[HSE06] defect chalcopyrite HgGa2S4: formation energy = -0.7 eV/atom